DFT results

ScRhAl (space group Pnma) by DFT-r2SCAN → ΔEf -0.97 eV per atom
Ti12Ga3Sn (space group Pmmm) by DFT-r2SCAN → ΔEf -0.32 eV per atom
Rb₃PO₃S (space group R3c) by DFT-r2SCAN → ΔEf -2.08 eV per atom
thortveitite-type Mn₂P₂O₇ by r2SCAN+U → ΔEf -2.46 eV per atom
CaIn₂Te₄ (space group I4̄) by r2SCAN+rVV10 → ΔEf -0.76 eV per atom
Rb₃AuS₂ (space group R3̄c) by r2SCAN+rVV10 → ΔEf -1.09 eV per atom
Cs₂PbHg₂Te₄ (space group C2/m) by r2SCAN+rVV10 → ΔEf -0.69 eV per atom
Pt8Zn2Al (space group C2/m) by DFT-r2SCAN → ΔEf -0.46 eV per atom
CoPtGa₂ (space group P4/mmm) by DFT-r2SCAN → ΔEf -0.35 eV per atom
CuPdSe₄ (space group P2/c) by DFT-r2SCAN → ΔEf -0.18 eV per atom
Y₄AuPSe₂ (space group P2/m) by DFT-r2SCAN → ΔEf -1.71 eV per atom
CsAg2F6 (space group R-3) by DFT-r2SCAN → ΔEf -1.72 eV per atom
Na4Y3TiS8 (space group R-3m) by DFT-r2SCAN → ΔEf -1.98 eV per atom
Sr₂NiZnN (space group P4/mmm) by DFT-r2SCAN → ΔEf -0.38 eV per atom
Sc₂Zn₁₆Al (space group R3m) by DFT-r2SCAN → ΔEf -0.21 eV per atom
Sc₈Ni₃ (space group C2/m) by DFT-r2SCAN → ΔEf -0.27 eV per atom